Calculated properties

GeLuScTiO₆ (R3, rhombohedral) | RPBE (remark: doubtful: it includes the strain energy of another functional's geometry) | energy of mixing from GeSc2TiO6 and GeLu2TiO6 in the R3 structure -10.18 meV/atom